{"compound": "BaSrAl7Ga", "space_group": "#8", "method": "PBE", "density [g/cm³]": 3.510, "mean distance to the nearest neighbour [Å]": 2.815, "lattice constant a [Å]": 12.17, "lattice constant b [Å]": 4.509, "lattice constant c [Å]": 8.998, "β of the conventional cell [°]": 112.1}
{"compound": "Be3ZnSTeSe2", "space_group": "#8", "method": "PBE", "density [g/cm³]": 4.397, "mean distance to the nearest neighbour [Å]": 2.256, "lattice constant a [Å]": 7.594, "lattice constant b [Å]": 7.589, "lattice constant c [Å]": 5.373, "β of the conventional cell [°]": 90.25}
{"compound": "double perovskite Sr2LiReO6", "space_group": "#225", "method": "PBE", "density [g/cm³]": 6.149, "mean distance to the nearest neighbour [Å]": 2.098, "lattice constant a [Å]": 7.946, "mean distance from Sr to its 12 nearest neighbours [Å]": 2.811}
{"compound": "Ca2Mg4AsN3", "space_group": "Cm", "method": "PBE", "density [g/cm³]": 3.077, "mean distance to the nearest neighbour [Å]": 2.269, "lattice constant a [Å]": 14.50, "lattice constant b [Å]": 3.706, "lattice constant c [Å]": 6.623, "β of the conventional cell [°]": 116.8}
{"compound": "SiGeO4", "space_group": "P21/c", "method": "PBE", "density [g/cm³]": 5.143, "mean distance to the nearest neighbour [Å]": 1.797, "lattice constant a [Å]": 5.169, "lattice constant b [Å]": 4.368, "lattice constant c [Å]": 5.168, "β of the conventional cell [°]": 114.3}
{"compound": "Sn2Pb6Se5TeS2", "space_group": "#6", "method": "PBEsol", "density [g/cm³]": 7.670, "mean distance to the nearest neighbour [Å]": 2.935, "lattice constant a [Å]": 8.575, "lattice constant b [Å]": 4.278, "lattice constant c [Å]": 12.20, "β of the conventional cell [°]": 90.32}
{"compound": "zirconium silicate (ZrSiO4)", "space_group": "#3", "method": "r2SCAN", "density [g/cm³]": 3.013, "mean distance to the nearest neighbour [Å]": 1.709, "lattice constant a [Å]": 5.594, "lattice constant b [Å]": 5.792, "lattice constant c [Å]": 9.480, "β of the conventional cell [°]": 99.39, "observed": "ZrSiO4 (α, I41/amd): density = 4.7 g/cm³"}
{"compound": "Ta2TiGe2Si4", "space_group": "C222", "method": "PBE", "density [g/cm³]": 8.168, "mean distance to the nearest neighbour [Å]": 2.599, "lattice constant a [Å]": 4.826, "lattice constant b [Å]": 8.412, "lattice constant c [Å]": 6.685, "mean distance from Ta to its 10 nearest neighbours [Å]": 2.737}